First-principles data

## SrPtP2 [Cmcm]
r²SCAN results
unscreened plasma frequency: 2.21 eV
Fermi velocity vF (rms): 4.24 ×10⁵ m/s
product of resistivity and mean free path: 48.0 ×10⁻¹⁶ Ω m²
minimum plasma frequency: 1.75 eV
maximum plasma frequency: 2.46 eV
ρλ product along the best axis: 42.8 ×10⁻¹⁶ Ω m²

## Ba2AgSe3 [Cmcm]
r2SCAN+rVV10 results
unscreened plasma frequency: 1.49 eV
Fermi velocity vF (rms): 2.10 ×10⁵ m/s
product of resistivity and mean free path: 48.2 ×10⁻¹⁶ Ω m²
minimum plasma frequency: 1.05 eV
maximum plasma frequency: 2.06 eV
ρλ product along the best axis: 25.7 ×10⁻¹⁶ Ω m²

## Sc3Pt [Cmcm]
r²SCAN results
unscreened plasma frequency: 2.20 eV
Fermi velocity vF (rms): 2.19 ×10⁵ m/s
product of resistivity and mean free path: 24.5 ×10⁻¹⁶ Ω m²
minimum plasma frequency: 1.16 eV
maximum plasma frequency: 2.63 eV
ρλ product along the best axis: 18.0 ×10⁻¹⁶ Ω m²

## Ca2ScAu4Ga3 [P-4m2]
r²SCAN results
unscreened plasma frequency: 4.01 eV
Fermi velocity vF (rms): 5.15 ×10⁵ m/s
product of resistivity and mean free path: 16.9 ×10⁻¹⁶ Ω m²
minimum plasma frequency: 3.00 eV
maximum plasma frequency: 4.43 eV
ρλ product along the best axis: 14.0 ×10⁻¹⁶ Ω m²

## Ce5Si3 [I4/mcm]
r²SCAN results
unscreened plasma frequency: 1.39 eV
Fermi velocity vF (rms): 1.36 ×10⁵ m/s
product of resistivity and mean free path: 39.1 ×10⁻¹⁶ Ω m²
minimum plasma frequency: 1.35 eV
maximum plasma frequency: 1.47 eV
ρλ product along the best axis: 37.4 ×10⁻¹⁶ Ω m²

## Nb4NiRu5 [C2/m]
r²SCAN results
unscreened plasma frequency: 2.91 eV
Fermi velocity vF (rms): 3.10 ×10⁵ m/s
product of resistivity and mean free path: 20.3 ×10⁻¹⁶ Ω m²
minimum plasma frequency: 2.37 eV
maximum plasma frequency: 3.53 eV
ρλ product along the best axis: 14.4 ×10⁻¹⁶ Ω m²

## Zr2CoP [P21/m]
r²SCAN results
unscreened plasma frequency: 2.30 eV
Fermi velocity vF (rms): 2.25 ×10⁵ m/s
product of resistivity and mean free path: 22.5 ×10⁻¹⁶ Ω m²
minimum plasma frequency: 1.98 eV
maximum plasma frequency: 2.46 eV
ρλ product along the best axis: 20.0 ×10⁻¹⁶ Ω m²

## YFe2O4 [C2/m]
r2SCAN+U results
unscreened plasma frequency: 1.76 eV
Fermi velocity vF (rms): 3.04 ×10⁵ m/s
product of resistivity and mean free path: 48.3 ×10⁻¹⁶ Ω m²
minimum plasma frequency: 0.03 eV
maximum plasma frequency: 3.02 eV
ρλ product along the best axis: 16.4 ×10⁻¹⁶ Ω m²

## CaLa2Co2 [Cmmm]
r²SCAN results
unscreened plasma frequency: 1.54 eV
Fermi velocity vF (rms): 2.04 ×10⁵ m/s
product of resistivity and mean free path: 47.7 ×10⁻¹⁶ Ω m²
minimum plasma frequency: 1.09 eV
maximum plasma frequency: 1.76 eV
ρλ product along the best axis: 38.2 ×10⁻¹⁶ Ω m²

## Mg4Ga5Al2 [P2/m]
r²SCAN results
unscreened plasma frequency: 7.73 eV
Fermi velocity vF (rms): 10.5 ×10⁵ m/s
product of resistivity and mean free path: 9.38 ×10⁻¹⁶ Ω m²
minimum plasma frequency: 7.20 eV
maximum plasma frequency: 8.18 eV
ρλ product along the best axis: 8.30 ×10⁻¹⁶ Ω m²

## SrCu2As2 [I4/mmm]
r²SCAN results
unscreened plasma frequency: 3.65 eV
Fermi velocity vF (rms): 5.47 ×10⁵ m/s
product of resistivity and mean free path: 21.1 ×10⁻¹⁶ Ω m²
minimum plasma frequency: 3.28 eV
maximum plasma frequency: 3.83 eV
ρλ product along the best axis: 19.3 ×10⁻¹⁶ Ω m²

## CaYZn2 [Fm-3m]
r²SCAN results
unscreened plasma frequency: 5.03 eV
Fermi velocity vF (rms): 6.01 ×10⁵ m/s
product of resistivity and mean free path: 12.3 ×10⁻¹⁶ Ω m²